1. fluorinated rutile TiO2(110), with 5.2 terminal F and 5.2 bridging F per nm²: r2SCAN+rVV10 (remark: this level lies at the slab's back; the surface is metastable, as it has a lower form; a thin slab's edges, which may be those of its other face) absolute CBM position (vacuum level at 0) -6.96 eV